DFT results

- Co7Ni (Fm-3m): r²SCAN shear modulus 92 GPa, E-modulus 240 GPa
- CoPdS2 (C2): r²SCAN formation energy ΔE_cp relative to the most competing phases 55 meV per atom, total density of states (TDOS) at E_F 0.18 per eV per atom